{"compound": "TlInS (thallium indium sulfide)", "space_group": "P3m1, no. 156", "method": "MS2", "remark": "doubtful: it includes the strain energy of another functional's geometry", "excess enthalpy over a mechanical mixture of P-3m1 In2S and P-3m1 Tl2S [meV per atom]": -14.02}